DFT results

SrAl2Po4 (space group I422) was studied in r²SCAN+rVV10, where its volume equals 36 Å³ per atom.
BaRh4Sn6 (space group I-42m, tetragonal) was studied in r²SCAN+SOC, where its calculated band gap equals 0.0 eV.
TaW2MoAs6 (space group Cm, monoclinic) was studied in MS-PBEl, where its density of states within about 0.4 eV of the Fermi level equals 0.408 states/eV per atom.
Neutral Au on the Zn site in Sr2Au3ZnGa4 (space group P-4m2, tetragonal) (40-atom supercell, elemental reference states) was studied in r²SCAN+rVV10+SOC (remark: doubtful: it includes the strain energy of another functional's geometry), where its formation energy equals -0.5 eV.
The (001) surface of Hf2CrN3 (space group Immm) (13.8 Å film) was studied in DFT-HSE06, where its magnetic moment equals 0.5 μB per atom.
Within DFT-r2SCAN, MoSn2O6 (space group P42/mnm) is found to have a largest spin moment on one atom of 1.260 μB.
Within DFT (LDA), P substituting for Se (next to 3 Cd and 1 Mg) in MgCd5S2Se4 (space group R3) (1 in 8) (remark: doubtful: the moment doesn't fit the electron count, so bands are partly filled on this k-mesh) is found to have a net spin moment of the cell of 0.776 μB and a largest spin moment on one atom of 0.364 μB.
In2AsPS6 (space group Imm2) was studied in DFT-PBEsol, where its hole mass (harmonic mean over directions) equals 0.686 m_e and its energy of mixing from InPS3 and InAsS3 in the Immm structure equals 1.400 meV/atom.
Within HSEsol+SOC, the (11-20) surface plane of TaNb2C2 (space group R-3m, rhombohedral) (film 4.7 angstroms in thickness) (remark: doubtful: it includes the strain energy of another functional's geometry) is found to have a surface energy of 3.6 J/m².
Within SevenNet-0 (machine-learned potential), FeCo5Al6 (space group Cmmm) is found to have a formation energy of -0.6 eV per atom.
The (11-20) surface plane of MgHgS2 (space group R-3m, rhombohedral) (film 3.9 angstroms in thickness) was studied in WC, where its ionization energy equals 6.0 eV.
Bi substituting for W (site 1 of 2) in NbW2MoS8 (space group P1) (1 in 6) was studied in rVV10, where its density of states within about 0.4 eV of the Fermi level equals 0.276 states/eV per atom.